DFT results

r2SCAN run on P63mc phase of ZnO incorporating 2.6×10²¹ Tl atoms per cm³ in place of 6.25% of its Zn atoms, neutral dopants in a periodic supercell, undoped r2SCAN lattice parameters, without SOC (remark: not checked against measurements; one dopant per cell can't show mixed charge states) finished: number of free electrons per dopant = 1
r2SCAN run on Zn2SnO4 (P4122) with Ga at 1.5×10²¹ cm⁻³ on 6.25% of Zn sites, periodic array of neutral dopants, site beside 6 O, at the undoped r2SCAN lattice, site symmetry 2 (remark: not checked against measurements; another form is close in energy, and other methods may prefer it) finished: lattice strain along c if the cell were freed = 0.285 %, lattice strain perpendicular to c if the cell were freed = 0.123 %, linear lattice strain per dopant density = 1.15 Å³, computed change in the band gap from the dopants' lattice strain alone = -0.025 eV
r2SCAN run on O interstitial near the interfaces of HfO2 on SiO2 on Si(110), 0.7 Å into the amorphous SiO2 from interface 1, the upper (110) face of Si against SiO2, bonded to 2 Si at charge 0, bonded to 2 Si at charge -2, Fermi level at the VBM of Si, against O2 molecules (remark: one site in one model; the defect moves or rebonds away from this site; not checked against measurements) finished: formation energy (charge 0) = -4.12 eV
HSE06 on r2SCAN+rVV10 geometries run on unsupported (010) nanosheet comprising 6 cationic layers of orthorhombic Pca21-HfO2, c-axis polarization, 2 H2O added to each side of the slab, in-plane cell area 26 Å² (remark: the same calculation in r2SCAN+rVV10 missed its lab check; the bare film is only metastable) finished: energy change from the bare film (per H2O taken up, negative if favorable) = -1.642 eV
RPBE//rev-vdW-DF2 run on Cp adsorbed on Ir(211) precovered with 5.5 O per nm², 1.09 nm² surface supercell (remark: the same calculation in rev-vdW-DF2 missed its lab check on clean surfaces) finished: formation energy (against CH4(g) and H2(g)) = 6.33 eV, change in adsorption energy from the clean surface (positive if weaker) = 1.41 eV
r2SCAN on HSE06 geometries run on monoclinic zirconium(IV) oxide in P21/c, no. 14, defect pair of an aluminum atom occupying a zirconium lattice site and a nitrogen atom occupying an oxygen lattice site, charge +3, spin 1/2, on the O site with 3 Zr at a mean 2.09 Å, about C1 symmetry, nucleus: O with 1 Al at 1.84 Å and 3 Zr at 2.21 to 2.28 Å, 2.63 Å from the atom with the most spin finished: net spin on the atom (in its Voronoi cell) = 0.013 electrons
ωB97M-V//ωB97X-D3(BJ) run on InCl2I + HI → InClI2 + HCl (gas-phase protonolysis) finished: reaction enthalpy at 298 K = -27.8 kJ/mol, Gibbs energy of reaction at 100 °C and 1 bar = -26.1 kJ/mol, Gibbs energy of reaction at 200 °C and 1 bar = -25.5 kJ/mol, Gibbs energy of reaction at 300 °C and 1 bar = -24.8 kJ/mol, Gibbs energy of reaction at 400 °C and 1 bar = -24.2 kJ/mol
HSE06 run on O vacancy with 2 Al occupying the place of 2 neighboring Hf in the interfacial region of amorphous HfO2 on amorphous In2O3, 2.0 Å into the a-HfO2 from interface 1 (remark: one site in one model; the defect moves or rebonds away from this site) finished: net spin moment (charge state +2) = 0.00 μB
RPBE//r2SCAN+rVV10 run on unpassivated AlN(10-10) surface, etch step (*F)(*NH)AlF2 → the surface without it + AlF3(g) (AlF3 leaving; once the site has reacted with 3 HF), 0.93 nm² supercell (remark: not checked against measurements; the initial surface has a lower form) finished: reaction energy (to the separated products) = 1.79 eV
r2SCAN run on a-Ga-Zn-O (cation ratio Ga:Zn = 2:1), Ga atom (bonded to 4 O; 3.65 Å from the defect) at interstitial H (charge +1; as a hydroxyl; nearest metals Ga at 2.4 Å, Zn at 2.5 Å, Zn at 2.6 Å, Ga at 2.8 Å and Ga at 3.1 Å) (remark: such values missed their lab check; a learned potential made the glass) finished: quadrupole coupling C_Q of ⁷¹Ga = -16.3 MHz, field-gradient asymmetry η = 0.48
PBEsol run on diffusion of the Ni vacancy along the coincidence interface of Si-terminated NiSi2(111) with Ta-terminated WC-type TaN(0001), near-coincidence 7:12 cell, rotated through 10.9°, TaN layer under -1% and -1% in-plane strain (remark: the same calculation in r2SCAN missed its lab check; an idealized interface) finished: migration barrier (along [-101]) = 1.37 eV, migration barrier (along [1-21]) = 1.37 eV, migration barrier in the easiest direction minus the bulk's = -0.78 eV, migration barrier in the easiest direction minus the bulk's, plus the segregation energy = -1.21 eV
r2SCAN run on P vacancy near the Al2O3/In-terminated InP(001) interface, 7.9 Å into the InP from interface 2, the lower cation-terminated (001) face of InP against Al2O3, at a site bonded to 4 In (remark: one site in one model; shallow levels aren't counted) finished: stable charge with the Fermi level at the VBM of InP = 3 e, stable charge with the Fermi level at the CBM of InP = -1 e
HSE06 on r2SCAN geometries run on a-In-Zn-O (cation ratio In:Zn = 1:5), O atom (bonded to 1 In and 3 Zn; 2.98 Å from the defect) at interstitial H (charge +1; as a hydroxyl; nearest metals Zn at 2.4 Å, Zn at 2.4 Å, Zn at 2.5 Å, Zn at 2.6 Å and Zn at 2.7 Å) (remark: such values missed their lab check; a learned potential made the glass; includes a lasting rearrangement of the glass) finished: quadrupole coupling C_Q of ¹⁷O = 2.54 MHz
PBEsol on HSE06 geometries run on cubic Y2O3 in Ia-3, F on O's site next to Zr on Y's site, charge +1, spin 1/2, on the Y site with 6 O at a mean 2.28 Å, about C1 symmetry, nucleus: Zr with 5 O at 2.06 to 2.25 Å, part of the defect and with the most spin (remark: hardly checked against measurements for such a metal; the orbital term is left out, and may be large; the isotropic part lacks core polarization) finished: axial ⁹¹Zr hyperfine coupling b (A∥ = a + 2b) = -9.17 MHz
HSE06-D3(BJ)//r2SCAN+rVV10 run on clean InP(110), reaction Sb(CH3)3(g) → Sb(CH3)2* + CH3* (dissociative adsorption; Sb(CH3)2 goes to the P atom and CH3 to the In atom) at two top atoms that face each other across a trough (bare In and bare P), 1.47 nm² cell (remark: r2SCAN+rVV10 missed its lab check on barriers) finished: activation barrier (from the adsorbed state) = 1.19 eV, transition-state energy (relative to the separated reactants) = -0.17 eV, reverse barrier = 0.74 eV
RPBE on r2SCAN geometries run on bromine-terminated silicon (100) in the 2×1 reconstruction (one Br at each end of every dimer), recoil ejection of SiBr from the surface, center-of-mass impulse on SiBr along the outward normal, with its Si atom 2.10 Å below the highest atom and 3 Si-Si bonds to the substrate, cell area 1.18 nm², T = 0 K (remark: the same calculation in r2SCAN missed its lab check on differences between elements' cohesive energies) finished: frozen-atom removal energy (to take neutral SiBr far away with every atom frozen) = 5.21 eV
r2SCAN+rVV10 run on SnO2 with an amorphous structure, one Kr atom, at rest in the lowest-energy site of one cell, centered 2.28 Å from the nearest atom of the pristine glass, shortest contact Kr–O 2.65 Å (remark: a learned potential made the glass) finished: harmonic wavenumber of the guest with the glass held still (highest mode) = 180 cm-1, harmonic wavenumber of the guest with the glass held still (2nd highest mode) = 120 cm-1, harmonic wavenumber of the guest with the glass held still (3rd highest mode) = 100 cm-1
rev-vdW-DF2 run on Nb(110) with P at the transition state for inward diffusion, 1.6 phosphorus atoms per square nanometre, between its most stable site on the surface and its most stable site 2.15 to 4.3 Å down finished: vibrational frequency of P in the fixed host (lower of two modes across the path) = 398 cm⁻¹, vibrational frequency of P in the fixed host (higher of two modes across the path) = 517 cm⁻¹
ωB97M-V/SMD//B3LYP-D4 run on the first intermediate in the aqueous cleavage of the Zr-O bond of Zr(OH)3-OZr(OH)3 (a cluster model of ZrO2) by HF, no further explicit waters, etchant at 1 mol/L, a path on which the metal first binds the new group; at this point: with the bond whole and a new group other than water on the metal finished: Zr-O Wiberg bond order (bond to the leaving group) = 0.85, intrinsic atomic orbital charge on the central Zr = 1.82 e, intrinsic atomic orbital charge on the leaving O = -0.84 e, Zr-F Wiberg bond order (new bond) = 0.67
RPBE//rev-vdW-DF2 run on layer of adsorbed OH on Al-terminated D0₂₃-ZrAl3(110), 1.47 nm² surface supercell (remark: not checked against measurements; lies above a mixture of thinner and denser layers in rev-vdW-DF2) finished: mean formation energy per adsorbate (4.1 per nm², against H2O(g) and H2(g)) = -1.13 eV
HSE06-D3(BJ)//r2SCAN+rVV10 run on CoCl2(10-14) with an extra CoCl2 formula unit, reaction Co(HCOO)* + Cl* → CoCl(HCOO)(g) at the added Co atom (originally bonded to 4 Cl), surface unit cell of 1.49 nm² (remark: not checked against measurements) finished: desorption energy of the etch product = 1.75 eV
r2SCAN run on layered hexagonal (held flat) AlN with Ti on 8.33% of the cation sites and C on 8.33% of the anion sites, stress-free, one quasi-random Al44Ti4C4N44 cell (remark: not checked against measurements) finished: lattice constant a = 3.319 Å, lattice constant c = 4.176 Å
LAK on r2SCAN geometries run on a-InGaZnO (In:Ga:Zn = 1:4:1), Ga atom (bonded to 4 O; 3.75 Å from the defect) at interstitial H (charge -1; as a hydroxyl; nearest metals Ga at 2.4 Å, Zn at 2.5 Å, Ga at 2.8 Å, In at 2.8 Å and Zn at 3.0 Å) (remark: such values missed their lab check; a learned potential made the glass; metals trap two of the electrons, and in HSE06 such forms are almost never as stable as charge +1) finished: quadrupole coupling C_Q of ⁷¹Ga = 27.4 MHz
r2SCAN run on O vacancy with 2 Al occupying the place of 2 neighboring Hf in the interfacial region of amorphous HfO2 on amorphous InGaZnO4, 5.7 Å into the a-HfO2 from interface 1 (remark: one site in one model; a lower structure may be missing; the defect moves or rebonds away from this site; not checked against measurements) finished: passivation reaction energy (negative if exothermic) exchanging atoms with fcc Al and hcp Hf (Fermi level at mid-gap of amorphous InGaZnO4) = 6.99 eV
TASK on r2SCAN+rVV10 geometries run on ferroelectric orthorhombic (Pca2_1) Hf0.5Zr0.5O2(111) sandwiched between short-circuited Ir(111) electrodes, 6 cation planes thick, ordered alloy, fcc Ir strained to fit the film, abrupt single-domain model, polarization counted from cubic fluorite, with 1/2 O added for each outermost cation at its top interface, at the bottom electrode (remark: the same calculation in r2SCAN+rVV10 missed its lab check; includes any change in the interface's bonding) finished: change in the electron barrier on polarization switching (pointing away from the electrode minus toward it) = -0.11 eV
HSE06 run on α-Ga2O3 in R-3c, Se on O's site, with the pure elements as reservoirs (remark: an unsure finite-size correction; not checked against measurements) finished: formation energy with Fermi level at valence band top (charge +6) = -4.75 eV
HSE06 on r2SCAN geometries run on amorphous Ga-Zn oxide (Ga:Zn = 5:1), O atom (bonded to 3 Ga; 3.08 Å from the defect) at an O vacancy (charge 0; the missing O was bonded to 3 Ga; nearest metals Ga at 1.5 Å, Ga at 1.5 Å, Ga at 2.4 Å, Ga at 2.9 Å and Ga at 3.3 Å) (remark: such values missed their lab check; a learned potential made the glass) finished: quadrupole coupling C_Q of ¹⁷O = 5.16 MHz
RPBE//r2SCAN+rVV10 run on hydroxylated cubic bixbyite In2O3(111) with 3.4 bridging OH groups per nm², reaction O-InMe2* → O-In(CH2)* + CH4 (hydrogen transfer between ligands; following O-H* + InMe3 → O-InMe2* + CH4; the grafted In is bonded to one O and one OH of the surface), surface cell area 1.78 nm² (remark: not checked against measurements; a spin crossing wasn't calculated; charge probably enters the slab's conduction band, so it's sensitive to the k-mesh and method) finished: activation barrier (largest rise from a minimum to a saddle) = 1.86 eV, reverse barrier (from an intermediate) = 0.93 eV
harmonic transition-state theory on RPBE//rev-vdW-DF2 run on reaction Sc(N(CH3)2)3* → Sc(CH3NCH2)(N(CH3)2)2* + H* on Al/Sc-terminated Al3Sc(111) precovered with 3.4 CH3CH(CH2)CH3 per nm², 2.03 nm² surface supercell (remark: may be too fast, as any rise to the separated fragments isn't counted) finished: log10 of the reaction probability per collision from the gas (300 °C, if the layer doesn't block it) = -49.2
r2SCAN+rVV10 run on Hf0.5Zr0.5O2 (Pca2₁) doped with Sn at 6.25% of the cation sublattice, biaxially strained (-2%) (111) film, single Hf15Zr15Sn2O64 SQS, coherent polarization reversal, O-crossing path through Pbcm (cation planes traversed) finished: volume per cation site (at the transition state) = 32.17 Å³, computed band gap (at the transition state) = 4.54 eV
optB88-vdW//rev-vdW-DF2 run on reaction MoH2Cp2* → MoHCp2* + H* on Si-terminated tetragonal MoSi2(112) precovered with 3.6 N(CH3)2 per nm², 1.65 nm² surface supercell (remark: the same calculation in rev-vdW-DF2 missed its lab check on clean surfaces' barriers; it binds differently on the clean surface) finished: energy of the transition state less that on the clean surface, both relative to the gas = 1.15 eV
optB88-vdW//rev-vdW-DF2 run on Pt(PF3) adsorbed on Si-terminated PtSi(011) (axes b < a < c) with 12.7 Pt per nm² adsorbed beforehand, 1.58 nm² surface supercell (remark: the same calculation in rev-vdW-DF2 missed its lab check on clean surfaces; the surface itself rearranges; the layer rearranges into a lower form than its reference; an adsorbed state may be short-lived; the layer is metastable) finished: formation energy (against Pt(s), HF(g), PH3(g) and H2(g)) = -3.03 eV, change in adsorption energy from the clean surface (positive if weaker) = -0.12 eV